Computed values

A Li_i-Al_Si pair in diamond cubic elemental silicon in Fd-3m (charge 0, C3v symmetry, local vibrational mode: the only one, shared by the defect's Al and Li) was studied in r²SCAN, where its fractional contribution of the defect's aluminum atom to the kinetic energy of the mode equals 0.38, its fractional contribution of the defect's lithium atom to the kinetic energy of the mode equals 0.18, its kinetic energy fraction of the mode localized on a Si neighbor at 2.37 Å from the defect Al equals 0.16, its fraction of the mode's kinetic energy on a Si atom 2.48 Å from the defect's Li atom (larger fraction of 2 such atoms) equals 0.06, its mode KE fraction on one Si at 2.48 Å from defect Li (lower of 2 values) equals 0.02 and its kinetic energy fraction of the mode localized on a Si neighbor at 2.46 Å from the defect Al equals 0.02. Si on Al's site next to Te on As's site in zinc-blende AlAs in F-43m (charge 0, C3v symmetry, local vibrational mode: the 3rd highest of 3, in a phonon gap) was studied in r²SCAN, where its fractional contribution of the defect's silicon atom to the kinetic energy of the mode equals 0.59, its kinetic energy distribution (KED) fraction for the most strongly contributing of 3 As atoms located 2.41 Å from the defect Si equals 0.07, its fraction of the mode's kinetic energy on an As atom 2.41 Å from the defect's Si (2nd largest fraction among 3 such atoms) equals 0.07, its kinetic energy distribution (KED) fraction for the 3rd most contributing of 3 As atoms located 2.41 Å from the defect Si equals 0.07 and its angle between ⟨111⟩ and the displacement of the defect Si atom equals 0 degrees. C on As's site next to a vacancy of As in zinc-blende GaAs in F-43m (charge 0, C1 symmetry, local vibrational mode: the 3rd highest of 3, mainly a stretch of Ga-C) was studied in r²SCAN, where its fractional contribution of the defect's carbon atom to the kinetic energy of the mode equals 0.93, its kinetic energy fraction of the mode localized on a Ga neighbor at 2.08 Å from the defect C equals 0.04 and its angle between ⟨111⟩ and the displacement of the defect C atom equals 10 degrees. A H_i-V_Si pair in zinc-blende carborundum (3C polytype, charge -1, C3v symmetry, local vibrational mode: the 2nd highest of 2, a bend or wag of H across its bond to C, 2-fold degenerate) was studied in r²SCAN, where its fractional contribution of the defect's hydrogen atom to the kinetic energy of the mode equals 0.71 and its kinetic energy fraction of the mode localized on a C neighbor at 1.10 Å from the defect H equals 0.23. N on O's site next to interstitial H in alpha-SnO in P4/nmm (charge 0, C1 but nearly Cs symmetry, local vibrational mode: the 4th highest of 4, mainly a stretch of Sn-N) was studied in r²SCAN (remark: may lie within the host's longitudinal optical band), where its fractional contribution of the defect's nitrogen atom to the kinetic energy of the mode equals 0.37, its fraction of the mode's kinetic energy on a nearby O atom equals 0.08 and its angle of the mode eigenvector to the crystallographic c axis at the defect's nitrogen atom equals 57 degrees. Within r²SCAN, Be on Ga's site next to a vacancy of Sb in zinc-blende GaSb in F-43m (charge 0, Cs symmetry, local vibrational mode: the 3rd highest of 3) is found to have a fractional contribution of the defect's beryllium atom to the kinetic energy of the mode of 0.89, a fraction of the mode's kinetic energy on a Sb atom 2.42 Å from the defect's Be atom (larger fraction of 2 such atoms) of 0.02, a mode KE fraction on one Sb at 2.42 Å from defect Be (lower of 2 values) of 0.02 and an angle between ⟨111⟩ and the displacement of the defect Be atom of 0 degrees. Within r²SCAN, the Si_Ge defect in alpha-quartz germanium(IV) oxide (charge 0, C2 symmetry, local vibrational mode: the 7th highest of 10, in a phonon gap) (remark: may lie within the host's longitudinal optical band) is found to have a fractional contribution of the defect's silicon atom to the kinetic energy of the mode of 0.32, a fractional contribution to the mode's kinetic energy from the larger contributor of 2 oxygen atoms 1.62 Å from the defect's silicon of 0.20, a proportion of the vibrational mode's kinetic energy carried by an O neighbour 1.62 Å away from the Si of the defect (lesser share of 2 such neighbours) of 0.19, a fraction of the mode's kinetic energy on a nearby Ge atom (larger contribution of 2 such atoms) of 0.09, a fraction of the mode's kinetic energy on a nearby Ge atom (smaller contribution of 2 such atoms) of 0.09 and an angle of the mode eigenvector to the crystallographic c axis at the defect's silicon atom of 88 degrees. Within r²SCAN, a H_i-N_S pair in 2H-tungsten(IV) sulfide (2H polytype, at the measured lattice, charge 0, C3v symmetry, local vibrational mode: the 3rd highest of 4) is found to have a fractional contribution of the defect's nitrogen atom to the kinetic energy of the mode of 0.86, a fractional contribution of the defect's hydrogen atom to the kinetic energy of the mode of 0.06 and an angle of the mode eigenvector to the crystallographic c axis at the defect's nitrogen atom of 0 degrees. Within r²SCAN, a Mg_Ga-In_Ga pair in wurtzite gallium mononitride (charge -1, Cs symmetry, local vibrational mode: the 3rd highest of 3, in a phonon gap) is found to have a fractional contribution of the defect's magnesium atom to the kinetic energy of the mode of 0.38, a normalized kinetic energy distribution (KED) weight of the Ga atom contributing most to the mode out of 3 nearby of 0.11, a normalized kinetic energy distribution (KED) weight of the Ga atom contributing 2nd most to the mode out of 3 nearby of 0.10, a fractional contribution to the kinetic energy of the mode from one nitrogen atom located 2.02 Å from the defect magnesium of 0.04, a fraction of the mode's kinetic energy on a nearby In atom of 0.04 and a fraction of the mode's kinetic energy on a nearby Ga atom (3rd largest contribution among 3 such atoms) of 0.04. The C_O defect in magnesium monoxide in Fm-3m (charge +4, C3v symmetry, local vibrational mode: the 2nd highest of 2, 2-fold degenerate) was studied in r²SCAN, where its 3rd highest kinetic energy distribution (KED) fraction among the 3 magnesium atoms 2.14 Å from the defect's carbon equals 0.03. A H_i-H_i pair in calcium difluoride in Fm-3m (charge 0, D3d symmetry, local vibrational mode: the highest of 3, mainly a stretch of H-H) was studied in r²SCAN, where its mode kinetic energy fraction on one of the two defect H atoms equals 0.50, its E_kin(atom)/E_kin(mode) for the other of the two H atoms in the defect equals 0.50 and its angle of the mode eigenvector to a ⟨111⟩ axis at the second of the defect's two hydrogen atoms equals 2 degrees. A V_Se-N_Se pair in 2H-tungsten(IV) selenide in P63/mmc (2H polytype, at the measured lattice, charge 0, C1 but nearly C3v symmetry, local vibrational mode: the highest of 3, mainly a stretch of W-N) was studied in r²SCAN, where its fractional contribution of the defect's nitrogen atom to the kinetic energy of the mode equals 0.96, its kinetic energy fraction of the mode localized on a W neighbor at 1.94 Å from the defect N equals 0.03 and its angle of the mode eigenvector to the crystallographic c axis at the defect's nitrogen atom equals 87 degrees. Within r²SCAN, interstitial H next to interstitial H in wurtzite BeO in P63mc (charge 0, C3v symmetry, local vibrational mode: the 3rd highest of 3, mainly a rattling of the whole H2 molecule) is found to have a mode kinetic energy fraction on one of the two defect H atoms of 0.43, an E_kin(atom)/E_kin(mode) for the other of the two H atoms in the defect of 0.41 and an inclination to the c axis of the motion of one atom of the defect's hydrogen pair of 0 degrees. Al on Y's site next to interstitial O in cubic Y2O3 in Ia-3 (charge -2, C1 symmetry, local vibrational mode: the 2nd highest of 5, mainly a stretch of O-Al) was studied in r²SCAN, where its fractional contribution to the kinetic energy of the mode from one oxygen atom located 1.79 Å from the defect aluminum equals 0.61, its fractional contribution of the defect's aluminum atom to the kinetic energy of the mode equals 0.27 and its angle between ⟨100⟩ and the displacement of the defect Al atom equals 23 degrees. Within r²SCAN, N on P's site next to O on P's site in zinc-blende GaP in F-43m (charge +1, Cs symmetry, local vibrational mode: the 4th highest of 6, shared by the defect's N and O) (remark: may lie within the host's longitudinal optical band) is found to have a fractional contribution of the defect's oxygen atom to the kinetic energy of the mode of 0.65, a fractional contribution of the defect's nitrogen atom to the kinetic energy of the mode of 0.20 and an angle between ⟨111⟩ and the displacement of the defect O atom of 22 degrees. A C_i-S_C pair in diamond (carbon) (charge +2, C1 symmetry, local vibrational mode: the highest of 3 found about its light atoms, mainly a stretch of C-C) was studied in r²SCAN, where its fractional contribution of the defect's carbon atom to the kinetic energy of the mode equals 0.52, its fraction of the mode's kinetic energy on one C atom 1.30 Å from the defect C atom equals 0.46 and its angle between ⟨100⟩ and the displacement of the defect C atom equals 17 degrees.